PBEsol predicts that hexagonal AlCu (#194) has an electronic density of states near the Fermi level (within about 0.2 eV) of 0.260 states/eV per atom, a mean magnitude of the group velocity on the Fermi surface of 7.648 10⁵ m/s, an isotropic shear modulus μ (Hill approximation) of 54.16 GPa, a Hill-averaged Young's modulus of 141.7 GPa, a C11 of 183.3 GPa and a C12 of 88.08 GPa. In experiments on AlCu (body-centred orthorhombic), the Young's modulus is 138 GPa.
PBEsol gives cubic HgPb3F8 (#221) a ΔHf of -2.1 eV atom⁻¹.